tantalum vanadium carbide TaVC2 [P4/mmm] by MACE-MPA-0 (machine-learned potential) (remark: without LO-TO splitting) -> top zone-centre optical mode 570 cm^-1